W on Ga's site near the interface of amorphous HfO2 on amorphous InGa3Zn2O8, 1.5 Å into the amorphous InGa3Zn2O8 from interface 1 by HSE06 hybrid DFT (remark: one site in one model; one charge is only metastable; the glass itself may hold the carrier; this method missed its lab check) → transition level above valence band of amorphous InGa3Zn2O8 (+1/0) 3.81 eV
an O vacancy with added N near the interface of amorphous Al2O3 on amorphous InGa3Zn2O8, 0.8 Å into the amorphous InGa3Zn2O8 from interface 2 by TASK (remark: one site in one model; a metastable level in HSE06; the glass itself may hold the carrier; includes a wider rearrangement of the stack; the same calculation in HSE06 missed its lab check) → transition level above valence band of amorphous InGa3Zn2O8 (+3/+2) 0.38 eV, transition level above valence band of amorphous InGa3Zn2O8 (+2/+1) 0.19 eV